Compound  Space group  Method  Remark  Energy of mixing from MgMo2Rh3 and MgMo2Ni3 in the P4/mmm structure [meV/atom]
MgMo2Ni2Rh  I4mm  r2SCAN meta-GGA  doubtful  5.278